Relaxed structures from a DFT study of an adlayer of EtCp on Rh(100)

They can include metastable forms and reference structures, such as a clean host or a free molecule. Learned potentials proposed many of the starting structures, and made any amorphous part.

A slab (C21H27Rh80), relaxed in rev-vdW-DF2 with the first 48 atoms held:
128
Lattice="10.7803 0 0 0 10.7803 0 0 0 27.5" pbc="T T F"
Rh 0 0 6
Rh 2.695 0 6
Rh 5.39 0 6
Rh 8.085 0 6
Rh 0 2.695 6
Rh 2.695 2.695 6
Rh 5.39 2.695 6
Rh 8.085 2.695 6
Rh 0 5.39 6
Rh 2.695 5.39 6
Rh 5.39 5.39 6
Rh 8.085 5.39 6
Rh 0 8.085 6
Rh 2.695 8.085 6
Rh 5.39 8.085 6
Rh 8.085 8.085 6
Rh 1.347 1.347 7.906
Rh 4.043 1.347 7.906
Rh 6.738 1.347 7.906
Rh 9.433 1.347 7.906
Rh 1.347 4.043 7.906
Rh 4.043 4.043 7.906
Rh 6.738 4.043 7.906
Rh 9.433 4.043 7.906
Rh 1.347 6.738 7.906
Rh 4.043 6.738 7.906
Rh 6.738 6.738 7.906
Rh 9.433 6.738 7.906
Rh 1.347 9.433 7.906
Rh 4.043 9.433 7.906
Rh 6.738 9.433 7.906
Rh 9.433 9.433 7.906
Rh 0 0 9.811
Rh 2.695 0 9.811
Rh 5.39 0 9.811
Rh 8.085 0 9.811
Rh 0 2.695 9.811
Rh 2.695 2.695 9.811
Rh 5.39 2.695 9.811
Rh 8.085 2.695 9.811
Rh 0 5.39 9.811
Rh 2.695 5.39 9.811
Rh 5.39 5.39 9.811
Rh 8.085 5.39 9.811
Rh 0 8.085 9.811
Rh 2.695 8.085 9.811
Rh 5.39 8.085 9.811
Rh 8.085 8.085 9.811
Rh 6.724 1.34 11.719
Rh 1.356 1.359 11.722
Rh 9.431 1.35 11.729
Rh 4.029 4.027 11.746
Rh 6.733 4.04 11.737
Rh 9.439 4.048 11.744
Rh 1.344 6.737 11.734
Rh 4.042 6.738 11.715
Rh 6.738 6.735 11.726
Rh 9.441 6.729 11.715
Rh 1.355 9.431 11.735
Rh 6.737 9.433 11.744
Rh 9.428 9.428 11.735
Rh 4.059 9.453 11.743
Rh 4.04 1.348 11.752
Rh 1.335 4.058 11.755
Rh 2.723 5.406 13.54
Rh 5.376 5.402 13.543
Rh 2.72 8.085 13.54
Rh 5.375 8.063 13.544
Rh 0.013 0.01 13.557
Rh 8.098 0.01 13.595
Rh 2.694 2.709 13.648
Rh 5.414 2.697 13.61
Rh 8.064 2.677 13.566
Rh 10.759 2.686 13.602
Rh 8.085 5.406 13.589
Rh 8.099 8.049 13.587
Rh 10.773 8.088 13.583
Rh 2.664 10.777 13.613
Rh 0.025 5.401 13.687
Rh 5.385 10.758 13.653
C 6.633 0.001 15.632
C 1.991 0.376 15.613
C 0.508 0.477 15.551
C 7.883 0.739 15.592
C 5.541 0.938 15.63
C 2.485 1.772 15.617
C 0.138 1.901 15.59
C 7.55 2.179 15.555
C 6.071 2.318 15.615
C 1.361 2.674 15.62
C 8.51 6.013 15.587
C 8.69 7.482 15.554
C 10.147 7.739 15.589
C 9.847 5.41 15.681
C 0.065 6.452 15.712
H 1.414 3.686 16.009
H 2.052 7.172 16.045
H 6.547 9.761 16.006
H 8.77 0.37 16.11
H 4.602 0.686 16.107
H 3.404 2.053 16.12
H 10.016 2.235 16.101
H 8.143 2.897 16.138
H 9.999 4.42 16.113
H 7.667 5.585 16.14
H 10.529 8.608 16.134
H 10.706 10.538 16.139
H 1.924 5.436 16.179
H 8.017 8.113 16.151
H 4.465 3.622 16.311
H 6.054 4.343 16.3
H 3.59 9.839 16.319
C 1.394 6.371 16.425
H 1.975 9.173 16.38
C 5.521 3.404 16.529
C 2.546 10.098 16.555
C 1.234 6.493 17.947
C 5.691 3.052 18.016
C 2.422 10.511 18.03
H 3.024 0.626 18.248
H 0.745 7.441 18.22
H 5.129 2.142 18.276
H 6.749 2.872 18.263
H 0.62 5.671 18.349
H 1.377 10.742 18.29
H 2.216 6.461 18.444
H 5.326 3.87 18.654
H 2.767 9.702 18.692

A slab (C21H27Rh80), relaxed in rev-vdW-DF2 with the first 48 atoms held:
128
Lattice="10.7803 0 0 0 10.7803 0 0 0 27.5" pbc="T T F"
Rh 0 0 6
Rh 2.695 0 6
Rh 5.39 0 6
Rh 8.085 0 6
Rh 0 2.695 6
Rh 2.695 2.695 6
Rh 5.39 2.695 6
Rh 8.085 2.695 6
Rh 0 5.39 6
Rh 2.695 5.39 6
Rh 5.39 5.39 6
Rh 8.085 5.39 6
Rh 0 8.085 6
Rh 2.695 8.085 6
Rh 5.39 8.085 6
Rh 8.085 8.085 6
Rh 1.347 1.347 7.906
Rh 4.043 1.347 7.906
Rh 6.738 1.347 7.906
Rh 9.433 1.347 7.906
Rh 1.347 4.043 7.906
Rh 4.043 4.043 7.906
Rh 6.738 4.043 7.906
Rh 9.433 4.043 7.906
Rh 1.347 6.738 7.906
Rh 4.043 6.738 7.906
Rh 6.738 6.738 7.906
Rh 9.433 6.738 7.906
Rh 1.347 9.433 7.906
Rh 4.043 9.433 7.906
Rh 6.738 9.433 7.906
Rh 9.433 9.433 7.906
Rh 0 0 9.811
Rh 2.695 0 9.811
Rh 5.39 0 9.811
Rh 8.085 0 9.811
Rh 0 2.695 9.811
Rh 2.695 2.695 9.811
Rh 5.39 2.695 9.811
Rh 8.085 2.695 9.811
Rh 0 5.39 9.811
Rh 2.695 5.39 9.811
Rh 5.39 5.39 9.811
Rh 8.085 5.39 9.811
Rh 0 8.085 9.811
Rh 2.695 8.085 9.811
Rh 5.39 8.085 9.811
Rh 8.085 8.085 9.811
Rh 1.353 1.346 11.747
Rh 4.036 1.341 11.719
Rh 6.741 1.35 11.727
Rh 9.445 1.357 11.716
Rh 1.333 4.024 11.745
Rh 4.039 4.046 11.738
Rh 1.348 6.734 11.715
Rh 4.044 6.734 11.733
Rh 6.736 6.737 11.72
Rh 9.429 6.732 11.734
Rh 1.362 9.447 11.742
Rh 4.048 9.421 11.746
Rh 6.731 9.428 11.733
Rh 9.44 9.435 11.729
Rh 9.427 4.046 11.753
Rh 6.747 4.055 11.752
Rh 2.672 5.396 13.545
Rh 0.014 8.074 13.538
Rh 2.668 8.063 13.541
Rh 5.41 0.014 13.592
Rh 8.104 0.006 13.556
Rh 0.01 2.707 13.633
Rh 2.73 2.694 13.609
Rh 5.379 2.687 13.561
Rh 8.076 2.685 13.604
Rh 0.017 5.407 13.552
Rh 5.397 5.395 13.602
Rh 5.372 8.094 13.642
Rh 8.085 8.075 13.575
Rh 2.698 10.764 13.646
Rh 10.763 10.764 13.602
Rh 8.077 5.435 13.656
C 10.095 0.258 15.612
C 8.619 0.415 15.558
C 5.247 0.764 15.588
C 2.904 0.896 15.625
C 10.643 1.624 15.592
C 8.305 1.859 15.577
C 4.878 2.191 15.552
C 3.395 2.295 15.611
C 9.567 2.578 15.586
C 6.076 5.75 15.589
C 7.529 6.094 15.644
C 5.31 6.992 15.649
C 7.598 7.583 15.571
C 6.226 8.101 15.64
C 4.023 10.772 15.622
H 10.318 5.556 15.95
H 9.688 3.578 15.981
H 4.281 7.037 16.007
H 3.954 9.748 15.987
H 6.152 0.43 16.094
H 1.992 0.607 16.135
H 0.804 1.881 16.058
H 7.429 2.242 16.103
H 5.462 2.909 16.141
H 5.731 4.87 16.142
H 8.382 8.091 16.145
H 6.006 9.073 16.079
H 8.009 10.487 16.133
H 10.184 8.989 16.209
H 1.767 3.583 16.289
H 3.357 4.313 16.313
H 0.955 9.783 16.288
C 2.822 3.37 16.524
C 10.665 9.941 16.492
H 8.132 4.374 16.792
C 8.296 5.462 16.799
C 9.784 5.793 16.895
H 9.953 6.863 17.085
H 10.261 5.232 17.713
H 7.803 5.821 17.728
C 2.964 3.004 18.01
C 10.45 10.223 17.987
H 9.381 10.332 18.224
H 0.174 0.374 18.29
H 2.392 2.095 18.253
H 4.016 2.816 18.274
H 2.592 3.819 18.65
H 0.074 9.404 18.601

A slab (C21H27Rh80), relaxed in rev-vdW-DF2 with the first 48 atoms held:
128
Lattice="10.7803 0 0 0 10.7803 0 0 0 27.5" pbc="T T F"
Rh 0 0 6
Rh 2.695 0 6
Rh 5.39 0 6
Rh 8.085 0 6
Rh 0 2.695 6
Rh 2.695 2.695 6
Rh 5.39 2.695 6
Rh 8.085 2.695 6
Rh 0 5.39 6
Rh 2.695 5.39 6
Rh 5.39 5.39 6
Rh 8.085 5.39 6
Rh 0 8.085 6
Rh 2.695 8.085 6
Rh 5.39 8.085 6
Rh 8.085 8.085 6
Rh 1.347 1.347 7.906
Rh 4.043 1.347 7.906
Rh 6.738 1.347 7.906
Rh 9.433 1.347 7.906
Rh 1.347 4.043 7.906
Rh 4.043 4.043 7.906
Rh 6.738 4.043 7.906
Rh 9.433 4.043 7.906
Rh 1.347 6.738 7.906
Rh 4.043 6.738 7.906
Rh 6.738 6.738 7.906
Rh 9.433 6.738 7.906
Rh 1.347 9.433 7.906
Rh 4.043 9.433 7.906
Rh 6.738 9.433 7.906
Rh 9.433 9.433 7.906
Rh 0 0 9.811
Rh 2.695 0 9.811
Rh 5.39 0 9.811
Rh 8.085 0 9.811
Rh 0 2.695 9.811
Rh 2.695 2.695 9.811
Rh 5.39 2.695 9.811
Rh 8.085 2.695 9.811
Rh 0 5.39 9.811
Rh 2.695 5.39 9.811
Rh 5.39 5.39 9.811
Rh 8.085 5.39 9.811
Rh 0 8.085 9.811
Rh 2.695 8.085 9.811
Rh 5.39 8.085 9.811
Rh 8.085 8.085 9.811
Rh 1.349 1.341 11.724
Rh 4.043 1.345 11.74
Rh 6.727 1.344 11.726
Rh 9.422 1.34 11.739
Rh 1.362 4.041 11.714
Rh 6.742 4.044 11.736
Rh 9.437 4.041 11.737
Rh 1.351 6.726 11.733
Rh 4.032 6.723 11.746
Rh 6.745 6.75 11.714
Rh 9.439 6.738 11.735
Rh 1.339 9.427 11.715
Rh 4.043 9.436 11.739
Rh 6.728 9.444 11.746
Rh 9.407 9.426 11.747
Rh 4.052 4.037 11.752
Rh 0.019 8.099 13.539
Rh 2.686 8.098 13.539
Rh 2.669 10.755 13.545
Rh 10.779 10.76 13.547
Rh 8.051 0.031 13.626
Rh 0.015 2.692 13.572
Rh 2.678 2.669 13.584
Rh 5.373 2.711 13.633
Rh 8.081 2.682 13.583
Rh 0.022 5.362 13.587
Rh 5.438 5.43 13.588
Rh 8.088 5.41 13.575
Rh 5.392 8.077 13.574
Rh 5.373 0.008 13.652
Rh 2.691 5.406 13.668
Rh 8.131 8.096 13.671
C 6.103 6.001 15.538
C 5.817 7.448 15.548
C 7.348 0.594 15.589
C 5.361 1.883 15.624
C 7.713 2.022 15.581
C 6.477 2.784 15.616
C 1.978 2.885 15.582
C 0.551 3.239 15.55
C 2.74 4.123 15.632
C 0.465 4.717 15.578
C 7.587 5.846 15.588
C 7.103 8.134 15.631
C 5.85 0.492 15.694
C 1.841 5.256 15.689
C 8.175 7.192 15.72
H 10.318 7.197 15.805
H 3.412 9.761 15.907
H 6.431 3.79 16.003
H 3.765 4.175 15.999
H 7.201 9.142 15.994
H 2.305 1.965 16.071
H 4.408 2.139 16.084
H 8.605 2.363 16.114
H 10.622 2.641 16.137
H 1.64 7.363 16.122
H 4.943 7.824 16.089
H 8.036 5.021 16.156
H 10.434 5.167 16.155
H 5.472 5.366 16.174
H 9.751 9.586 16.169
H 7.968 10.726 16.216
H 3.253 6.702 16.374
C 2.183 6.48 16.507
C 9.464 7.45 16.465
C 3.729 10.266 16.84
H 3.167 0.428 16.914
C 5.24 10.487 16.86
C 9.682 8.862 16.999
H 5.734 9.52 16.993
H 9.507 6.735 17.31
H 10.633 8.909 17.551
H 8.879 9.173 17.687
H 3.42 9.64 17.692
H 5.5 0.287 17.771
C 1.89 6.281 18.003
H 0.825 6.072 18.18
H 2.47 5.437 18.407
H 2.159 7.183 18.573

A slab (C21H27Rh80), relaxed in rev-vdW-DF2 with the first 48 atoms held:
128
Lattice="10.7803 0 0 0 10.7803 0 0 0 27.5" pbc="T T F"
Rh 0 0 6
Rh 2.695 0 6
Rh 5.39 0 6
Rh 8.085 0 6
Rh 0 2.695 6
Rh 2.695 2.695 6
Rh 5.39 2.695 6
Rh 8.085 2.695 6
Rh 0 5.39 6
Rh 2.695 5.39 6
Rh 5.39 5.39 6
Rh 8.085 5.39 6
Rh 0 8.085 6
Rh 2.695 8.085 6
Rh 5.39 8.085 6
Rh 8.085 8.085 6
Rh 1.347 1.347 7.906
Rh 4.043 1.347 7.906
Rh 6.738 1.347 7.906
Rh 9.433 1.347 7.906
Rh 1.347 4.043 7.906
Rh 4.043 4.043 7.906
Rh 6.738 4.043 7.906
Rh 9.433 4.043 7.906
Rh 1.347 6.738 7.906
Rh 4.043 6.738 7.906
Rh 6.738 6.738 7.906
Rh 9.433 6.738 7.906
Rh 1.347 9.433 7.906
Rh 4.043 9.433 7.906
Rh 6.738 9.433 7.906
Rh 9.433 9.433 7.906
Rh 0 0 9.811
Rh 2.695 0 9.811
Rh 5.39 0 9.811
Rh 8.085 0 9.811
Rh 0 2.695 9.811
Rh 2.695 2.695 9.811
Rh 5.39 2.695 9.811
Rh 8.085 2.695 9.811
Rh 0 5.39 9.811
Rh 2.695 5.39 9.811
Rh 5.39 5.39 9.811
Rh 8.085 5.39 9.811
Rh 0 8.085 9.811
Rh 2.695 8.085 9.811
Rh 5.39 8.085 9.811
Rh 8.085 8.085 9.811
Rh 4.032 1.341 11.72
Rh 6.734 1.334 11.732
Rh 9.438 1.341 11.721
Rh 1.34 1.355 11.746
Rh 1.347 4.044 11.749
Rh 6.743 4.045 11.735
Rh 9.447 4.039 11.714
Rh 4.039 4.051 11.729
Rh 1.343 6.736 11.743
Rh 6.741 6.735 11.746
Rh 9.436 6.725 11.737
Rh 4.053 6.757 11.719
Rh 1.355 9.445 11.739
Rh 9.428 9.425 11.716
Rh 4.04 9.445 11.752
Rh 6.712 9.418 11.751
Rh 5.376 2.692 13.548
Rh 8.107 8.095 13.544
Rh 10.77 8.1 13.545
Rh 8.089 10.755 13.543
Rh 10.758 10.751 13.54
Rh 2.686 0.016 13.637
Rh 5.386 0.049 13.631
Rh 2.706 2.735 13.614
Rh 8.098 2.675 13.556
Rh 10.771 2.654 13.634
Rh 8.107 5.346 13.6
Rh 2.728 5.43 13.584
Rh 5.38 5.403 13.587
Rh 10.756 5.395 13.635
Rh 2.693 8.081 13.582
Rh 5.429 8.094 13.684
C 4.876 2.268 15.548
C 3.309 6.008 15.549
C 3.506 0.331 15.62
C 4.929 0.782 15.615
C 2.652 1.497 15.635
C 3.469 2.683 15.614
C 9.968 2.656 15.636
C 8.575 3.112 15.563
C 0.044 3.817 15.63
C 8.595 4.59 15.554
C 10.011 5.037 15.637
C 4.781 5.781 15.596
C 3.089 7.471 15.571
C 5.433 7.096 15.715
C 4.405 8.092 15.655
H 1.626 1.464 15.995
H 1.066 3.813 16.004
H 7.55 6.831 15.997
H 10.233 1.691 16.076
H 7.799 2.586 16.128
H 5.63 2.832 16.114
H 3.176 3.609 16.103
H 5.181 4.923 16.147
H 2.235 7.894 16.115
H 4.559 9.073 16.079
H 3.174 10.217 16.149
H 7.843 5.086 16.173
H 2.645 5.391 16.167
H 0.639 6.512 16.323
H 9.749 7.066 16.299
H 6.913 0.766 16.405
H 6.967 8.415 16.402
H 6.175 9.97 16.42
C 10.387 6.197 16.537
C 6.709 7.349 16.476
C 5.959 0.247 16.598
C 10.266 5.828 18.024
C 6.584 6.955 17.955
C 5.534 0.446 18.06
H 6.418 5.872 18.074
H 5.332 1.506 18.278
H 0.187 5.021 18.288
H 9.251 5.481 18.268
H 4.617 10.659 18.287
H 5.735 7.476 18.425
H 7.496 7.222 18.508
H 6.324 0.101 18.745
H 10.493 6.696 18.662

A slab (C28H36Rh80), relaxed in rev-vdW-DF2 with the first 48 atoms held:
144
Lattice="10.7803 0 0 0 10.7803 0 0 0 27.5" pbc="T T F"
Rh 0 0 6
Rh 2.695 0 6
Rh 5.39 0 6
Rh 8.085 0 6
Rh 0 2.695 6
Rh 2.695 2.695 6
Rh 5.39 2.695 6
Rh 8.085 2.695 6
Rh 0 5.39 6
Rh 2.695 5.39 6
Rh 5.39 5.39 6
Rh 8.085 5.39 6
Rh 0 8.085 6
Rh 2.695 8.085 6
Rh 5.39 8.085 6
Rh 8.085 8.085 6
Rh 1.347 1.347 7.906
Rh 4.043 1.347 7.906
Rh 6.738 1.347 7.906
Rh 9.433 1.347 7.906
Rh 1.347 4.043 7.906
Rh 4.043 4.043 7.906
Rh 6.738 4.043 7.906
Rh 9.433 4.043 7.906
Rh 1.347 6.738 7.906
Rh 4.043 6.738 7.906
Rh 6.738 6.738 7.906
Rh 9.433 6.738 7.906
Rh 1.347 9.433 7.906
Rh 4.043 9.433 7.906
Rh 6.738 9.433 7.906
Rh 9.433 9.433 7.906
Rh 0 0 9.811
Rh 2.695 0 9.811
Rh 5.39 0 9.811
Rh 8.085 0 9.811
Rh 0 2.695 9.811
Rh 2.695 2.695 9.811
Rh 5.39 2.695 9.811
Rh 8.085 2.695 9.811
Rh 0 5.39 9.811
Rh 2.695 5.39 9.811
Rh 5.39 5.39 9.811
Rh 8.085 5.39 9.811
Rh 0 8.085 9.811
Rh 2.695 8.085 9.811
Rh 5.39 8.085 9.811
Rh 8.085 8.085 9.811
Rh 1.334 1.337 11.74
Rh 4.026 1.339 11.715
Rh 6.732 1.339 11.744
Rh 9.419 1.343 11.734
Rh 4.056 4.048 11.734
Rh 1.361 4.053 11.74
Rh 6.743 4.051 11.744
Rh 9.449 4.051 11.715
Rh 1.353 6.729 11.744
Rh 4.059 6.729 11.715
Rh 6.751 6.727 11.74
Rh 9.447 6.733 11.735
Rh 1.342 9.441 11.744
Rh 4.029 9.438 11.734
Rh 6.724 9.443 11.74
Rh 9.416 9.441 11.715
Rh 5.328 0.011 13.597
Rh 0.003 2.687 13.571
Rh 2.692 2.703 13.57
Rh 5.378 2.665 13.571
Rh 8.097 2.725 13.571
Rh 2.757 5.401 13.598
Rh 8.147 5.379 13.597
Rh 2.707 8.055 13.572
Rh 5.393 8.094 13.57
Rh 8.082 8.077 13.57
Rh 10.768 8.115 13.572
Rh 10.718 10.769 13.597
Rh 8.052 0.046 13.678
Rh 5.423 5.344 13.678
Rh 0.033 5.437 13.68
Rh 2.662 10.734 13.679
C 2.56 1.515 15.533
C 4.881 1.956 15.522
C 3.546 2.568 15.53
C 9.927 2.822 15.53
C 8.592 3.435 15.522
C 0.133 3.874 15.534
C 5.524 6.907 15.532
C 3.202 7.344 15.523
C 4.536 7.958 15.529
C 8.938 8.212 15.53
C 10.272 8.825 15.523
C 7.951 9.264 15.532
C 4.687 0.492 15.579
C 8.786 4.898 15.579
C 3.398 5.881 15.58
C 10.077 10.289 15.58
C 3.227 0.228 15.722
C 10.247 5.162 15.722
C 4.859 5.618 15.721
C 8.617 10.552 15.721
H 1.551 1.659 15.914
H 1.142 3.73 15.916
H 6.533 7.052 15.912
H 6.942 9.12 15.912
H 10.123 1.854 15.974
H 3.35 3.535 15.975
H 8.742 7.245 15.975
H 4.732 8.926 15.973
H 5.711 2.393 16.084
H 7.762 2.997 16.082
H 2.372 7.781 16.084
H 0.323 8.389 16.083
H 10.772 0.087 16.203
H 2.704 5.302 16.204
H 8.091 5.477 16.201
H 5.383 10.694 16.202
H 7.042 0.807 16.786
H 6.432 4.576 16.781
H 1.042 6.183 16.799
H 1.652 9.981 16.794
C 8.102 0.55 16.925
C 5.374 4.839 16.924
C 10.758 5.939 16.929
C 2.715 10.23 16.927
H 8.641 1.491 17.066
H 4.83 3.901 17.067
H 10.229 6.887 17.063
H 3.247 9.285 17.063
C 2.887 0.269 18.219
H 2.295 1.197 18.198
H 0.383 4.191 18.203
C 10.577 5.122 18.222
C 5.223 5.662 18.216
H 5.831 6.58 18.191
H 7.663 9.586 18.192
C 8.263 10.508 18.217
H 3.942 0.551 18.369
H 9.52 4.848 18.369
H 4.174 5.961 18.372
H 9.315 10.218 18.371
H 7.944 0.318 19.09
H 5.54 5.069 19.088
H 0.118 5.71 19.095
H 2.567 10.461 19.093

A slab (C28H36Rh80), relaxed in rev-vdW-DF2 with the first 48 atoms held:
144
Lattice="10.7803 0 0 0 10.7803 0 0 0 27.5" pbc="T T F"
Rh 0 0 6
Rh 2.695 0 6
Rh 5.39 0 6
Rh 8.085 0 6
Rh 0 2.695 6
Rh 2.695 2.695 6
Rh 5.39 2.695 6
Rh 8.085 2.695 6
Rh 0 5.39 6
Rh 2.695 5.39 6
Rh 5.39 5.39 6
Rh 8.085 5.39 6
Rh 0 8.085 6
Rh 2.695 8.085 6
Rh 5.39 8.085 6
Rh 8.085 8.085 6
Rh 1.347 1.347 7.906
Rh 4.043 1.347 7.906
Rh 6.738 1.347 7.906
Rh 9.433 1.347 7.906
Rh 1.347 4.043 7.906
Rh 4.043 4.043 7.906
Rh 6.738 4.043 7.906
Rh 9.433 4.043 7.906
Rh 1.347 6.738 7.906
Rh 4.043 6.738 7.906
Rh 6.738 6.738 7.906
Rh 9.433 6.738 7.906
Rh 1.347 9.433 7.906
Rh 4.043 9.433 7.906
Rh 6.738 9.433 7.906
Rh 9.433 9.433 7.906
Rh 0 0 9.811
Rh 2.695 0 9.811
Rh 5.39 0 9.811
Rh 8.085 0 9.811
Rh 0 2.695 9.811
Rh 2.695 2.695 9.811
Rh 5.39 2.695 9.811
Rh 8.085 2.695 9.811
Rh 0 5.39 9.811
Rh 2.695 5.39 9.811
Rh 5.39 5.39 9.811
Rh 8.085 5.39 9.811
Rh 0 8.085 9.811
Rh 2.695 8.085 9.811
Rh 5.39 8.085 9.811
Rh 8.085 8.085 9.811
Rh 1.363 1.346 11.715
Rh 6.727 1.343 11.717
Rh 9.436 1.351 11.719
Rh 4.048 4.017 11.745
Rh 6.72 4.042 11.742
Rh 1.345 4.053 11.731
Rh 9.444 4.055 11.733
Rh 1.333 6.736 11.738
Rh 4.047 6.734 11.716
Rh 6.723 6.744 11.736
Rh 9.44 6.745 11.714
Rh 1.342 9.43 11.748
Rh 6.721 9.427 11.742
Rh 9.426 9.442 11.732
Rh 4.051 1.336 11.755
Rh 4.048 9.435 11.757
Rh 8.072 2.691 13.547
Rh 0.021 0.031 13.564
Rh 5.393 0.005 13.616
Rh 8.11 0.013 13.603
Rh 2.711 2.688 13.598
Rh 10.774 2.7 13.563
Rh 2.678 5.391 13.55
Rh 5.402 5.384 13.612
Rh 8.108 5.407 13.551
Rh 0.007 8.092 13.636
Rh 2.719 8.064 13.562
Rh 8.07 8.078 13.553
Rh 5.428 2.68 13.685
Rh 10.757 5.4 13.679
Rh 5.37 8.072 13.686
Rh 2.674 10.757 13.663
C 0.529 0.586 15.533
C 0.234 2.029 15.548
C 7.601 2.216 15.539
C 8.659 5.939 15.518
C 2.851 6.118 15.529
C 8.26 7.35 15.527
C 3.295 7.512 15.518
C 5.724 0.751 15.589
C 8.076 0.827 15.593
C 2.575 1.772 15.562
C 1.505 2.736 15.551
C 4.019 5.273 15.553
C 5.199 6.105 15.614
C 10.605 7.304 15.638
C 9.452 8.168 15.59
C 6.938 10.732 15.592
C 1.999 0.419 15.659
C 6.113 2.186 15.685
C 10.139 5.891 15.7
C 4.775 7.524 15.702
H 3.991 4.232 15.844
H 1.615 3.757 15.894
H 9.444 9.199 15.936
H 6.973 9.705 15.936
H 3.538 1.986 16.012
H 1.91 5.83 15.987
H 7.317 7.661 15.958
H 4.834 0.406 16.118
H 9.011 0.561 16.075
H 10.14 2.417 16.068
H 8.137 2.99 16.104
H 8.069 5.211 16.093
H 6.105 5.78 16.128
H 2.715 8.247 16.071
H 0.738 7.608 16.151
H 10.713 10.689 16.157
H 3.421 10.039 16.831
H 6.042 3.95 16.933
H 10.087 4.105 16.911
H 5.049 9.327 16.904
H 1.742 9.49 16.922
C 2.385 10.386 16.882
C 5.674 2.913 16.957
C 10.521 5.114 16.959
C 5.227 8.248 16.974
H 4.581 2.973 17.063
H 0.826 4.979 17.075
H 6.308 8.136 17.146
C 2.181 0.394 18.187
H 2.861 1.258 18.246
C 6.213 2.223 18.223
H 7.312 2.171 18.219
C 10.011 5.812 18.232
H 8.918 5.942 18.212
C 4.529 7.69 18.226
H 3.44 7.844 18.193
H 1.151 0.773 18.267
H 5.83 1.195 18.311
H 4.71 6.609 18.329
H 10.465 6.807 18.351
H 5.903 2.778 19.121
H 10.265 5.215 19.121
H 4.914 8.186 19.131
H 2.377 10.531 19.058

A slab (C28H36Rh80), relaxed in rev-vdW-DF2 with the first 48 atoms held:
144
Lattice="10.7803 0 0 0 10.7803 0 0 0 27.5" pbc="T T F"
Rh 0 0 6
Rh 2.695 0 6
Rh 5.39 0 6
Rh 8.085 0 6
Rh 0 2.695 6
Rh 2.695 2.695 6
Rh 5.39 2.695 6
Rh 8.085 2.695 6
Rh 0 5.39 6
Rh 2.695 5.39 6
Rh 5.39 5.39 6
Rh 8.085 5.39 6
Rh 0 8.085 6
Rh 2.695 8.085 6
Rh 5.39 8.085 6
Rh 8.085 8.085 6
Rh 1.347 1.347 7.906
Rh 4.043 1.347 7.906
Rh 6.738 1.347 7.906
Rh 9.433 1.347 7.906
Rh 1.347 4.043 7.906
Rh 4.043 4.043 7.906
Rh 6.738 4.043 7.906
Rh 9.433 4.043 7.906
Rh 1.347 6.738 7.906
Rh 4.043 6.738 7.906
Rh 6.738 6.738 7.906
Rh 9.433 6.738 7.906
Rh 1.347 9.433 7.906
Rh 4.043 9.433 7.906
Rh 6.738 9.433 7.906
Rh 9.433 9.433 7.906
Rh 0 0 9.811
Rh 2.695 0 9.811
Rh 5.39 0 9.811
Rh 8.085 0 9.811
Rh 0 2.695 9.811
Rh 2.695 2.695 9.811
Rh 5.39 2.695 9.811
Rh 8.085 2.695 9.811
Rh 0 5.39 9.811
Rh 2.695 5.39 9.811
Rh 5.39 5.39 9.811
Rh 8.085 5.39 9.811
Rh 0 8.085 9.811
Rh 2.695 8.085 9.811
Rh 5.39 8.085 9.811
Rh 8.085 8.085 9.811
Rh 6.732 1.35 11.717
Rh 9.439 1.343 11.713
Rh 1.341 1.368 11.734
Rh 4.031 1.353 11.739
Rh 4.047 4.047 11.719
Rh 6.728 4.034 11.732
Rh 9.438 4.049 11.713
Rh 1.339 4.057 11.739
Rh 4.036 6.751 11.745
Rh 1.356 9.432 11.72
Rh 4.032 9.42 11.74
Rh 6.745 9.404 11.71
Rh 9.433 9.415 11.742
Rh 1.343 6.748 11.754
Rh 6.734 6.731 11.754
Rh 9.416 6.754 11.776
Rh 8.083 2.682 13.529
Rh 0.002 10.767 13.544
Rh 5.425 10.767 13.522
Rh 8.077 10.757 13.533
Rh 2.717 0.026 13.631
Rh 0.007 2.686 13.642
Rh 2.715 2.734 13.573
Rh 8.105 5.337 13.574
Rh 2.689 5.397 13.566
Rh 5.404 5.396 13.616
Rh 10.749 5.388 13.645
Rh 0.04 8.111 13.604
Rh 5.41 8.109 13.582
Rh 5.369 2.667 13.664
Rh 2.688 8.112 13.681
Rh 8.087 8.027 13.808
C 8.411 3.162 15.537
C 3.262 3.272 15.543
C 8.64 4.615 15.498
C 3.001 4.722 15.538
C 0.683 8.773 15.529
C 5.794 8.846 15.535
C 0.306 10.195 15.544
C 6.09 10.286 15.455
C 7.557 10.447 15.534
C 1.528 0.196 15.599
C 9.717 2.523 15.618
C 10.735 3.53 15.643
C 5.334 4.409 15.576
C 10.101 4.861 15.632
C 4.29 5.402 15.56
C 4.729 3.071 15.678
C 2.165 8.688 15.7
C 8.115 9.102 15.72
C 2.654 10.087 15.651
H 1.538 1.229 15.928
H 4.408 6.417 15.924
C 7.048 8.152 15.851
H 5.458 0.199 16.005
H 9.852 1.516 15.998
H 6.303 4.588 16.029
H 4.881 8.541 16.043
H 7.978 0.516 16.085
H 7.549 2.743 16.059
H 0.916 3.377 16.125
H 2.133 5.121 16.062
H 7.986 5.26 16.082
H 0.084 8.081 16.12
H 3.592 10.359 16.133
H 10.194 10.517 16.082
H 2.644 2.631 16.182
H 9.065 8.937 16.224
H 9.852 6.717 16.647
H 0.727 6.135 16.679
C 10.464 5.81 16.755
H 2.371 6.844 16.846
H 6.144 1.877 16.865
C 5.11 2.252 16.904
H 6.315 6.372 16.852
C 2.616 7.907 16.932
H 4.449 1.371 16.959
C 7.042 7.18 17.003
H 3.708 7.951 17.049
H 8.03 6.726 17.132
C 10.225 5.197 18.143
C 4.926 3.059 18.2
H 0.905 8.383 18.227
C 2.002 8.467 18.226
H 3.907 3.47 18.272
H 5.631 3.903 18.251
H 0.1 4.33 18.314
H 9.184 4.853 18.255
C 6.699 7.915 18.313
H 5.7 8.374 18.276
H 2.255 9.531 18.356
H 7.428 8.716 18.515
H 10.426 5.935 18.934
H 5.099 2.42 19.079
H 2.384 7.917 19.1
H 6.719 7.213 19.161
